Simulation summary

1. ordered Ga₀.₇₅Al₀.₂₅P [P-43m, cubic], Cd atom occupying an Al lattice site (Cd(Al)), atomically ordered alloy: DD-RSH-CAM (remark: this charge state isn't settled) distance from the Cd atom to its nearest neighbour, P (charge +1) 2.48 Å, displacement of the Cd atom from the lattice site (charge +1) 0.05 Å, distance from the Cd atom to its nearest neighbour, P (charge 0) 2.49 Å, displacement of the Cd atom from the lattice site (charge 0) 0.04 Å, distance from the Cd atom to its nearest neighbour, P (charge -1) 2.50 Å, displacement of the Cd atom from the lattice site (charge -1) 0.00 Å